Simulation summary

* Ta3Mo [P21/m], (010) surface, 9.2 Å film: DFT (PBEsol) mean density of states in a window of roughly ±0.2 eV centred on E_F 0.926 states/eV per atom
* Ge4Si5C3 [P3m1], neutral C vacancy (site 2 of 3), 36-atom cell: DFT-LDA mean density of states in a window of roughly ±0.4 eV centred on E_F 0.256 states/eV per atom
* NiAg3Al [Cm]: WC V/N 15.4 A^3/atom
* yttrium aluminum chloride (Y4AlCl5) [P-1], neutral yttrium vacancy (V(Y)) (next to 2 Al and 4 Cl), 30-atom cell, from the pure elements: hybrid DFT (HSE06) (remark: doubtful: it includes the strain energy of another functional's geometry) E_f 0.67 eV
* titanium iridium silicide (Ti2IrSi2) [P4/mbm], (100)-oriented surface, 9.1 Å film: DFT (r2SCAN) mean nearest-neighbour distance 2.473 angstrom, z_max − z_min of the slab's atomic positions 8.118 angstrom, minimum interatomic distance 2.333 angstrom
* ZrTi2Pt9 intermetallic [P4/mmm], chromium at the titanium position (Cr(Ti)), 1 in 4: DFT (PBEsol) electron spin polarization in an energy window around E_F 31.97 %, net spin magnetization integrated over the cell 3.451 Bohr magnetons, max. atomic spin moment m_s 3.179 Bohr magnetons
* tantalum boride (Ta3B4) [Immm], ruthenium at the tantalum position (Ru(Ta)) (7-fold site), 1 in 15: DFT (PBEsol) mean density of states in a window of roughly ±0.4 eV centred on E_F 0.302 states/eV per atom
* La2AsBi (11-20) [R-3m], 8.9 Å film: hybrid DFT (HSE06) calculated energy gap 0.34 eV
* yttrium tantalum cobalt boride (YTaCo4B4) [P4/mmm], neutral tantalum vacancy (V(Ta)), 40-atom cell: rev-vdW-DF2 mean density of states in a window of roughly ±0.4 eV centred on E_F 0.510 states/eV per atom
* Ge3PO4F3 [P1], sulfur at the oxygen position (S(O)) (site 3 of 4), 6.25% S: hybrid DFT (HSE06) calculated width of the largest electronic gap close to E_F 4.874 eV, calculated occupied-unoccupied gap 4.874 eV
* Ir2Sn3 [C2/c]: DFT (r2SCAN) unit cell dimension a 11.91 angstrom, cell parameter along the b axis 6.098 angstrom, c 7.202 angstrom, ρ 11.30 g/cm³, mean nearest-neighbour distance 2.613 angstrom, cell angle beta (conventional cell) 123.7 degrees
* Cs2TeCl4I2 [I4/m], neutral tellurium vacancy (V(Te)), 36-atom cell: DFT-LDA calculated width of the largest electronic gap close to E_F 1.206 eV, calculated occupied-unoccupied gap 1.206 eV
* K2Cd2STe2 [C2/m]: DFT (r2SCAN) unit cell dimension a 14.70 angstrom, cell parameter along the b axis 4.559 angstrom, c 8.249 angstrom, ρ 4.173 g/cm³, mean nearest-neighbour distance 2.791 angstrom, cell angle beta (conventional cell) 121.8 degrees
* hP16-tungsten triboride [P6_3/mmc], neutral interstitial nitrogen (N(i)), 48-atom cell, B-rich: DFT (PBEsol) E_f 3.94 eV
* Ti4TaAl5 intermetallic [P4/mmm], (110)-oriented surface, 4.0 Å film: hybrid DFT (HSE06) mean density of states in a window of roughly ±0.2 eV centred on E_F 0.921 states/eV per atom
* Mn2Fe2PdNi3 intermetallic [P4/mmm]: DFT (PBEsol) c13 166.7 GPa, c33 260.3 GPa, c44 121.0 GPa, max. atomic spin moment m_s 3.298 Bohr magnetons, isotropic Poisson ratio (VRH) 0.304, v_L (polycrystal) 5.661 km s⁻¹